Computed values

We ran r2SCAN-D4//ωB97X-D3(BJ) on the gas-phase dissociative electron attachment e⁻ + RhH(chd) → Rh(chd)⁻ + H (chd: 1,3-cyclohexadiene) (remark: not checked against measurements) and found that its thermochemical threshold energy at 0 K is 2.48 eV.
We ran RPBE on a single adatom of Ru on Co(0001) with one quarter of its top-layer sites taken by Mo (remark: not checked against measurements; functionals disagree on its spin; the added element's arrangement is assumed) and found that its hopping diffusion barrier in the easiest direction is 0.209 eV.
We ran PBE0-D3(BJ)/SMD//B3LYP-D4 with no outer waters and a literature proton hydration energy on the aqueous deprotonation reaction [SnF(H2O)3]⁺ → [SnF(OH)(H2O)2] + H⁺ (remark: the same calculation in ωB97M-V/SMD missed its lab check; the method's mean absolute error on like measurements is 4.1 log units) and found that its pKa at 25 °C is 4.1.
We ran HSE06-D3(BJ)//r2SCAN+rVV10 on the etch step (*Ge)(*GeH)(*Si)Si(OH) + H2O(g) → (*GeH)(*Si)Si(OH)2 + *GeH (H2O breaking the Si-Ge back bond) on Si0.5Ge0.5(100), with OH on each dimer's Si and H on its Ge, on alternate sides of the row (at the Si that starts bonded to O at 1.66, Si at 2.36, Ge at 2.39 and Ge at 2.47 Å, whose 2.39 Å bond breaks, 1.22 nm² cell) (remark: not checked against measurements; one random arrangement of the alloy) and found that its adsorption energy before reaction (negative if bound) is -0.65 eV, its reaction energy (from the separated reactants to the product) is -0.14 eV and its reaction energy (from the separated reactants to the product, at the best site found) is -0.23 eV.
When the reaction O-H* + Hf(NMe2)4 → O-Hf(NMe2)3* + HNMe2 (Hf(NMe2)4 = tetrakis(dimethylamido)hafnium) on amorphous MoO3 with an OH density of 4.1 nm⁻², as a model of native Mo oxide (slab cell with a surface area of 1.46 nm²) is calculated with r2SCAN+rVV10 (remark: one patch of a glass that a learned potential made), the length of the new Hf-O bond in the product is 2.07 Å.
When a Ga atom (neighbours O at 1.88, 1.89, 1.89 and 1.89 Å; nearest metal Ga at 2.99 Å; 1.97 Å from the defect) at an O vacancy (charge +1; the missing O was bonded to 3 Ga; nearest metals Ga at 1.8 Å, Ga at 2.0 Å, Ga at 2.3 Å, Ga at 3.2 Å and Ga at 3.7 Å) in Ga-Zn-O in the amorphous phase (Ga:Zn at. ratio 5:1) is calculated with r²SCAN (remark: a learned potential made the glass; this form is never the stable one in HSE06), the net s spin on the atom (in its PAW sphere) is 0.014 electrons, the net p spin on the atom (in its PAW sphere) is 0.013 electrons and the net d spin on the atom (in its PAW sphere) is 0.007 electrons.
We ran CCSD(T)//ωB97X-D3(BJ) on dissociative electron capture by Rh(CO)2(NO) in the gas phase giving Rh(CO)2 + NO⁻ (remark: not checked against measurements; some of this molecule's thresholds have a large triples correction) and found that its thermochemical threshold energy at 0 K is 2.09 eV.
We ran RPBE on C at the coincidence-lattice interface between Rh(111) and Si-terminated 3C-SiC(111) (1 solute per 0.75 nm², 4:3 surface unit cell match, twist angle 30°, SiC strain 0.7% and 0.7%) (remark: the same calculation in r2SCAN missed its lab check; an idealized interface, with no sites tried inside the SiC; the conductor would break within itself first) and found that its Rice-Wang change in the work of separation per solute atom (negative if embrittling) (solute on the Rh fracture surface) is -0.27 eV.
When the third transition state in the aqueous cleavage of the B-O bond of B(OH)F-OSi(OH)3 (a cluster model of borosilicate glass) by water (helped by H3PO4) (3 further explicit waters, etchant at 1 mol/L, associative path; at this point: B-O breaks and H transfer) is calculated with ωB97M-V/SMD//B3LYP-D4, the B-O Wiberg bond order (bond to the leaving group) is 0.30, the intrinsic atomic orbital charge on the central B is 0.99 e and the intrinsic atomic orbital charge on the leaving O is -0.84 e.
We ran rev-vdW-DF2 on the transition state for diffusion of O into the stepped Ir(211) surface (the most weakly bound atom of an adsorbed layer of 9.6 O atoms/nm² (7 per cell), with the others left on the surface, between its most stable site on the surface and that up to 2.15 Å deep) (remark: the saddle leads to a state with another adatom moved) and found that its height of O above the clean surface's top atoms is -0.45 Å, its distance from O to the nearest Ir is 2.01 Å, its distance from O to the nearest O is 2.35 Å, its distance from O to the nearest other O of the layer is 2.35 Å and its Bader charge of O is -0.87 e.
We ran r2SCAN+rVV10 on an O atom (in C5H7O2; bonded to C, and to 2 Zr of the surface) of reacted acetylacetone (enol) (split into C5H7O2 (on Zr) and H (on O)) on hydroxylated monoclinic ZrO2(-111), with 4.5 bridging OH per nm² (coverage 0.75 per nm²) (remark: other products may be lower) and found that its bond length O-C is 1.28 Å, its shortest bond length O-Zr (to the surface) is 2.24 Å, its longest bond length O-Zr (to the surface) is 2.71 Å and its height above the adsorbate-free surface's top heavy atom is 0.1 Å.
When substitutional Bi on the W site (BiW) in 2H-Se2W is calculated with r2SCAN+rVV10 with HSE06 band edges (remark: a lower state may be missing; such peaks were too low in GaN; this method missed its lab check on levels), the emission peak if radiative (electron capture at charge 0) is 0.93 eV.